Computed values

Al2 Ca3 Ge2 in Immm, no. 71, (001) surface
functional: DFT (r2SCAN)
work function: 2.12 eV